Computed values

With DFT-r2SCAN, we obtain for the (100) surface plane of AgAsCaO4 (No. 82) (5.6 Å thick) an ionization potential (IP) of 6.58 eV. With r2SCAN+SOC, we obtain for CuLa3 (No. 62) a ΔHf of -0.07 eV atom⁻¹. With DFT (LDA), we obtain for the point defect Au_In (site 2 of 2) in rhombohedral InSe (dopant: Au, 25%) a total spin moment per cell of 0.053 Bohr magnetons and a largest atomic spin magnetic moment of 0.025 Bohr magnetons. Calculations on a (101)-oriented film of AgPt4 (t_film ≈ 10 Å, surface ∥ parent {531}_cubic) with DFT-PBEsol yield a work function φ of 5.27 eV. With GAM, we obtain for the point defect Cd_Ag (3-fold site) in Ag3Ca2O6Ru (No. 12) (sublattice concentration 1/9) (remark: not the ground state) a total spin moment per cell of 8 Bohr magnetons and a largest atomic spin magnetic moment of 1.984 Bohr magnetons. Calculations on the point defect Bi_Se (site 1 of 4) in ordered Sn0.75Ge0.25Se (No. 6) (sublattice concentration 1/16) with rVV10 yield a substitution energy of 1.57 eV. With r2SCAN+SOC, we obtain for the point defect B_C (site 4 of 5) in C5Ti3VW (No. 160) (sublattice concentration 1/20) (remark: doubtful: it includes the strain energy of another functional's geometry) a substitution energy of -0.29 eV. With DFT-PBEsol, we obtain for LaPdSi (No. 109) an elastic stiffness c33 of 165.7 GPa, an elastic stiffness c44 of 27.00 GPa, a νH of 0.364, a longitudinal acoustic velocity (polycrystalline average) of 4.551 km/s, a vt (polycrystal) of 2.106 km/s and a Debye temperature derived from elastic moduli of 253.3 K. Experiment gives undoped CdS (hexagonal, P63mc) a band gap of 2.42 eV. With DFT-HSE06, we obtain for the point defect I_S in wurtzite CdS (sublattice concentration 1/24) a calculated max. energy gap near EF of 2.081 eV and a calculated occupied-unoccupied gap of 0.000 eV. Calculations on the point defect Ge_W in tetragonal BaO4W (sublattice concentration 1/4) with DFT-r2SCAN yield a total spin moment per cell of 2 Bohr magnetons and a largest atomic spin magnetic moment of 0.561 Bohr magnetons. With r2SCAN+D3(BJ), we obtain for Nb3Te4 (No. 176) a density of states N(E) averaged over approximately EF ± 0.4 eV of 0.398 states/eV per atom. With DFT-PBEsol, we obtain for the (110) surface plane of NbW (No. 38) (7.8 Å thick) a surface formation energy of 3.29 J m-2. With DFT-HSE06, we obtain for ordered LaTa0.5Nb0.5O4 (No. 8) a V/N of 13.6 Å^3/atom. Calculations on a freestanding sheet of Sb2Te3 with EV93 yield an ionization potential (IP) of 4.61 eV. Calculations on SiGe3C4 (Cm) with SCAN yield a calculated Eg of 2.25 eV. With DFT-PBEsol, we obtain for Ta substituting for Zr (site 1 of 2) in Hf3Zr2Se6Te4 (P3m1) (1 in 6) (remark: doubtful: it includes the strain energy of another functional's geometry) a substitution energy of 1.85 eV. Calculations on the (110) surface of TiNbVIr (F-43m) (10.9 Å film) with HSE12s yield a calculated Eg of 0.00 eV. With DFT-r2SCAN, we obtain for the (110) surface of Y8Ag2Ga (C2/m) (9.8 Å film) a density of states N(E) averaged over approximately EF ± 0.2 eV of 1.208 states/eV per atom. Calculations on the (110) surface plane of FeIr2Rh (No. 25) (6.5 Å thick) with DFT-r2SCAN (remark: not the ground state) yield a net spin moment of 0.76 μB/atom. With DFT-r2SCAN, we obtain for Cu3ScIn2O6 (C2/m) a modulus of rigidity (Hill average) of 40.64 GPa, an E_Hill of 111.3 GPa, an excess enthalpy over a mechanical mixture of R-3m CuInO2 and R-3m CuScO2 of 19.57 meV per atom, a νH of 0.369, a longitudinal acoustic velocity (polycrystalline average) of 5.818 km/s and a vt (polycrystal) of 2.647 km/s. With PET-OMat-S (machine-learned potential), we obtain for Li3NO8Ta3 (No. 1) (two solute atoms far from each other) a pair binding energy (negative = bound) of 0.471 eV. With DFT-r2SCAN, we obtain for the (11-20) surface plane of LaNi2ScSi2 (No. 164) (4.1 Å thick) a density of states N(E) averaged over approximately EF ± 0.2 eV of 0.772 states/eV per atom. With PBEsol+DMFT, we obtain for the point defect Cs_Rb (12-fold site) in CrH6Rb3 (No. 225) (sublattice concentration 1/12) a max. long-lived d moment (PM state) of 3.307 Bohr magnetons and a largest instantaneous d-electron local moment of 3.483 Bohr magnetons. With DFT-HSE06, we obtain for the point defect Pd_Ni^0 (4-fold site) in As4La2Ni3Pd (No. 115) (supercell size: 30 atoms) a density of states N(E) averaged over approximately EF ± 0.4 eV of 0.322 states/eV per atom. Calculations on Au3Ti2 (No. 139) with DFT-r2SCAN yield a net spin moment of 0.35 μB/atom. With BEEF-vdW, we obtain for the point defect V_Al^0 (12-fold site) in Al6CaPd4 (No. 187) (supercell size: 33 atoms, reference: pure elements) (remark: doubtful: it includes the strain energy of another functional's geometry) a ΔEf of 1.52 eV. With DFT-PBEsol, we obtain for the (11-20) surface plane of ordered Ga0.25Al0.75P0.75As0.25 (No. 156) (7.8 Å thick) an EA of 3.97 eV. With DFT-r2SCAN, we obtain for the point defect V_Pd^0 in GePdPt (No. 186) (supercell size: 36 atoms) an average outward displacement of the defect's nearest neighbors of -0.033 Å and a largest atomic shift in the host crystal of 0.124 Å. Calculations on the (110) surface plane of ordered Hf0.5Zr0.5O2 (No. 141) (3.6 Å thick) with HSE12s yield an EA of 1.78 eV. With DFT-r2SCAN, we obtain for the point defect V_Cu^0 in Cu6O8Sn (No. 225) (supercell size: 30 atoms) a density of states N(E) averaged over approximately EF ± 0.4 eV of 0.420 states/eV per atom. Calculations on BGa4NP4 (No. 8) with DFT-PBEsol yield a mean nearest-neighbour (NN) separation for gallium of 2.174 Å. Calculations on the point defect In_Sb in Hf5Sb3Zn (No. 193) (dopant: In, 16.7%) with DFT-r2SCAN yield a lattice parameter along the a axis of 8.560 Å, a c of 5.758 Å, a ⟨d⟩ from the doped site to its 9 NNs of 3.009 Å and a relative variation of the volume per atom of 0.273 %.